Computed values

- tetragonal AlNNiSc (P4/nmm, tetragonal): r2SCAN lightness in the CIE L*a*b* color space 69, a* value -3, CIELAB b* (+ yellow, − blue) 2, chroma (C*_ab) 4
- orthorhombic Ag4Sc3Si4 (Immm, orthorhombic): r2SCAN lightness in the CIE L*a*b* color space 77, a* value 1, CIELAB b* (+ yellow, − blue) 2, chroma (C*_ab) 3
- tetragonal CaGe2IrNi (I-4m2, tetragonal): r2SCAN lightness in the CIE L*a*b* color space 71, a* value 8, CIELAB b* (+ yellow, − blue) 3, chroma (C*_ab) 9
- monoclinic Ba2Ga3Zn2 (C2/m, monoclinic): r2SCAN lightness in the CIE L*a*b* color space 75, a* value 2, CIELAB b* (+ yellow, − blue) -1, chroma (C*_ab) 2
- Sc2Rh5SnGe2 (P4/mbm): r2SCAN lightness in the CIE L*a*b* color space 76, a* value 2, CIELAB b* (+ yellow, − blue) 4, chroma (C*_ab) 5
- hexagonal AgAlAu (P-6m2, hexagonal): r2SCAN lightness in the CIE L*a*b* color space 87, a* value -2, CIELAB b* (+ yellow, − blue) 0.00, chroma (C*_ab) 2
- orthorhombic AlCu5Sc6 (Cmmm, orthorhombic): r2SCAN lightness in the CIE L*a*b* color space 70, a* value 4, CIELAB b* (+ yellow, − blue) 4, chroma (C*_ab) 5
- hexagonal GaScZr (P63/mmc, hexagonal): r2SCAN lightness in the CIE L*a*b* color space 73, a* value 4, CIELAB b* (+ yellow, − blue) 0.00, chroma (C*_ab) 4
- hexagonal Cu6LaSc2 (P6/mmm, hexagonal): r2SCAN lightness in the CIE L*a*b* color space 78, a* value 16, CIELAB b* (+ yellow, − blue) 9, chroma (C*_ab) 18
- tetragonal AsSi5Y8 (I-4, tetragonal): r2SCAN lightness in the CIE L*a*b* color space 72, a* value 0.00, CIELAB b* (+ yellow, − blue) 6, chroma (C*_ab) 6
- monoclinic Bi4Sc2Sr3 (C2/m, monoclinic): r²SCAN+rVV10 lightness in the CIE L*a*b* color space 68, a* value -4, CIELAB b* (+ yellow, − blue) 3, chroma (C*_ab) 5
- orthorhombic Ag5Bi (Cmmm, orthorhombic): r2SCAN lightness in the CIE L*a*b* color space 86, a* value 3, CIELAB b* (+ yellow, − blue) 4, chroma (C*_ab) 5
- LaRh2Al2 (I4/mmm): r2SCAN lightness in the CIE L*a*b* color space 79, a* value 0.00, CIELAB b* (+ yellow, − blue) -2, chroma (C*_ab) 2
- MnFe (P4/nmm): r2SCAN lightness in the CIE L*a*b* color space 81, a* value -4, CIELAB b* (+ yellow, − blue) 1, chroma (C*_ab) 4
- tetragonal AuIn4Ni (P4/mmm, tetragonal): r2SCAN lightness in the CIE L*a*b* color space 82, a* value -2, CIELAB b* (+ yellow, − blue) -11, chroma (C*_ab) 11
- tetragonal Ca2CoLaSr (P4/mmm, tetragonal): r2SCAN lightness in the CIE L*a*b* color space 78, a* value -1, CIELAB b* (+ yellow, − blue) 3, chroma (C*_ab) 3
- tetragonal B4BaRh4 (P42/n, tetragonal): r2SCAN lightness in the CIE L*a*b* color space 75, a* value -1, CIELAB b* (+ yellow, − blue) 2, chroma (C*_ab) 3
- tetragonal BaGe2Mg2 (P4/nmm, tetragonal): r2SCAN lightness in the CIE L*a*b* color space 69, a* value -2, CIELAB b* (+ yellow, − blue) -11, chroma (C*_ab) 11
- Mg3CuSn (Pmma): r2SCAN lightness in the CIE L*a*b* color space 91, a* value 0.00, CIELAB b* (+ yellow, − blue) 0.00, chroma (C*_ab) 0.00
- L12 Ni3Ge (Pm-3m): r2SCAN lightness in the CIE L*a*b* color space 86, a* value 0.00, CIELAB b* (+ yellow, − blue) 8, chroma (C*_ab) 8
- NiRh2S2 (Ibam): r2SCAN lightness in the CIE L*a*b* color space 83, a* value 0.00, CIELAB b* (+ yellow, − blue) 4, chroma (C*_ab) 4
- tetragonal CdTi2 (I4/mmm, tetragonal): r2SCAN lightness in the CIE L*a*b* color space 81, a* value -3, CIELAB b* (+ yellow, − blue) 2, chroma (C*_ab) 3
- tetragonal Be12Nb (I4/mmm, tetragonal): r2SCAN lightness in the CIE L*a*b* color space 76, a* value 2, CIELAB b* (+ yellow, − blue) 6, chroma (C*_ab) 6
- BaPt2InSn (P4/nmm): r2SCAN lightness in the CIE L*a*b* color space 83, a* value -1, CIELAB b* (+ yellow, − blue) 19, chroma (C*_ab) 19
- tetragonal MnRuZn2 (I4/mmm, tetragonal): r2SCAN lightness in the CIE L*a*b* color space 79, a* value -3, CIELAB b* (+ yellow, − blue) -3, chroma (C*_ab) 4
- tetragonal Pd15Sn4Ta (P4/mmm, tetragonal): r2SCAN lightness in the CIE L*a*b* color space 84, a* value 0.00, CIELAB b* (+ yellow, − blue) 4, chroma (C*_ab) 4
- Cr4AuGaC2 (P-6m2): r2SCAN lightness in the CIE L*a*b* color space 77, a* value 2, CIELAB b* (+ yellow, − blue) 6, chroma (C*_ab) 7
- orthorhombic CaGa5Pd3 (Cmcm, orthorhombic): r2SCAN lightness in the CIE L*a*b* color space 80, a* value 3, CIELAB b* (+ yellow, − blue) 6, chroma (C*_ab) 7
- orthorhombic ordered In0.5Ga1.5Sn (Cmcm, orthorhombic): r2SCAN lightness in the CIE L*a*b* color space 92, a* value -1, CIELAB b* (+ yellow, − blue) -1, chroma (C*_ab) 1
- tetragonal BaMg9Rh2 (I41/amd, tetragonal): r2SCAN lightness in the CIE L*a*b* color space 84, a* value 1, CIELAB b* (+ yellow, − blue) 0.00, chroma (C*_ab) 1
- antiperovskite AlCLu3: r2SCAN lightness in the CIE L*a*b* color space 72, a* value 1, CIELAB b* (+ yellow, − blue) -8, chroma (C*_ab) 8
- BaSr2Zn2Ge2 (R-3m): r²SCAN+rVV10 lightness in the CIE L*a*b* color space 73, a* value -1, CIELAB b* (+ yellow, − blue) 3, chroma (C*_ab) 3